{"formula": "Zr3Ge2", "sg": "P4/mbm", "xc": "DFT (r2SCAN)", "net magnetic moment μ [μB/atom]": 0.00}
{"formula": "Ti24CrAl7", "sg": "P-6m2", "xc": "DFT (r2SCAN)", "net magnetic moment μ [μB/atom]": 0.00}